Simulation summary

r²SCAN predicts that Yb2PdGe6 (space group Amm2) has a colour CIELAB (L*) of 81, a colour CIELAB (a*) of 1, a colour CIELAB (b*) of 5 and a colour CIELAB (C*) of 5. r²SCAN predicts that orthorhombic P2Ru3Ti (space group Pmc2_1) has a colour CIELAB (L*) of 81, a colour CIELAB (a*) of 0.00, a colour CIELAB (b*) of 3 and a colour CIELAB (C*) of 3. r²SCAN gives hexagonal GaSn3Zr5 (space group P6_3/mcm) a colour CIELAB (L*) of 75, a colour CIELAB (a*) of 0.00, a colour CIELAB (b*) of 4 and a colour CIELAB (C*) of 4. r²SCAN gives monoclinic Ag5F2S (space group Cm) a colour CIELAB (L*) of 64, a colour CIELAB (a*) of 3, a colour CIELAB (b*) of 7 and a colour CIELAB (C*) of 7. r²SCAN predicts that tetragonal Ga2ScSr (space group P4/mmm) has a colour CIELAB (L*) of 80, a colour CIELAB (a*) of 1, a colour CIELAB (b*) of 2 and a colour CIELAB (C*) of 2. r²SCAN predicts that Ca2ScPt7Si3 (space group I-4m2) has a colour CIELAB (L*) of 80, a colour CIELAB (a*) of -1, a colour CIELAB (b*) of 4 and a colour CIELAB (C*) of 4. r²SCAN gives orthorhombic Ge3In3Y2 (space group Pmmm) a colour CIELAB (L*) of 86, a colour CIELAB (a*) of 1, a colour CIELAB (b*) of 1 and a colour CIELAB (C*) of 1. r²SCAN gives rhombohedral CuIr2Y4 (space group R-3m) a colour CIELAB (L*) of 73, a colour CIELAB (a*) of 6, a colour CIELAB (b*) of 6 and a colour CIELAB (C*) of 8. r²SCAN gives tetragonal Cu2Zn9Zr (space group I4_1/amd) a colour CIELAB (L*) of 80, a colour CIELAB (a*) of 1, a colour CIELAB (b*) of 2 and a colour CIELAB (C*) of 2. r²SCAN gives Pd2HfSb (space group P63/mmc) a colour CIELAB (L*) of 74, a colour CIELAB (a*) of -1, a colour CIELAB (b*) of 5 and a colour CIELAB (C*) of 5. r²SCAN predicts that tetragonal Cu4La (space group I-4m2) has a colour CIELAB (L*) of 79, a colour CIELAB (a*) of 6, a colour CIELAB (b*) of 5 and a colour CIELAB (C*) of 8. r²SCAN predicts that orthorhombic Ge4Hf2Ni4Sc (space group Immm) has a colour CIELAB (L*) of 75, a colour CIELAB (a*) of 1, a colour CIELAB (b*) of -1 and a colour CIELAB (C*) of 1. r²SCAN predicts that cubic Ba4Bi3InO12 (space group Im-3m) has a colour CIELAB (L*) of 39, a colour CIELAB (a*) of -8, a colour CIELAB (b*) of -10 and a colour CIELAB (C*) of 13. r²SCAN gives La5Ir2AgIn2 (space group P4/mbm) a colour CIELAB (L*) of 76, a colour CIELAB (a*) of 2, a colour CIELAB (b*) of 3 and a colour CIELAB (C*) of 3. r²SCAN gives rhombohedral Ag6Ga3Sr2 (space group R-3c) a colour CIELAB (L*) of 83, a colour CIELAB (a*) of -2, a colour CIELAB (b*) of 6 and a colour CIELAB (C*) of 6. r²SCAN+rVV10 gives rhombohedral AsPt3Te4Y8 (space group R-3m) a colour CIELAB (L*) of 61, a colour CIELAB (a*) of -6, a colour CIELAB (b*) of -10 and a colour CIELAB (C*) of 12. r²SCAN+rVV10 predicts that tetragonal KLaLiTe4 (space group P4/nmm) has a colour CIELAB (L*) of 61, a colour CIELAB (a*) of 27, a colour CIELAB (b*) of 15 and a colour CIELAB (C*) of 31. r²SCAN gives Pt2InSn (space group P-6m2) a colour CIELAB (L*) of 80, a colour CIELAB (a*) of 6, a colour CIELAB (b*) of 9 and a colour CIELAB (C*) of 11. r²SCAN predicts that cubic AuCHf3 (space group Pm-3m) has a colour CIELAB (L*) of 73, a colour CIELAB (a*) of -3, a colour CIELAB (b*) of -9 and a colour CIELAB (C*) of 10. r²SCAN predicts that tetragonal Al2HfPd9 (space group P4/mmm) has a colour CIELAB (L*) of 82, a colour CIELAB (a*) of -3, a colour CIELAB (b*) of -3 and a colour CIELAB (C*) of 4. r²SCAN predicts that orthorhombic Nb2SbZr (space group Cmcm) has a colour CIELAB (L*) of 77, a colour CIELAB (a*) of 2, a colour CIELAB (b*) of -1 and a colour CIELAB (C*) of 2. r²SCAN predicts that orthorhombic Al3RhY (space group Pnma) has a colour CIELAB (L*) of 72, a colour CIELAB (a*) of 8, a colour CIELAB (b*) of 4 and a colour CIELAB (C*) of 9. r²SCAN predicts that tetragonal FeTa2 (space group I4/mmm) has a colour CIELAB (L*) of 81, a colour CIELAB (a*) of 3, a colour CIELAB (b*) of 1 and a colour CIELAB (C*) of 3. r²SCAN gives TaW4Ir5 (space group P4/mmm) a colour CIELAB (L*) of 80, a colour CIELAB (a*) of -1, a colour CIELAB (b*) of -1 and a colour CIELAB (C*) of 2.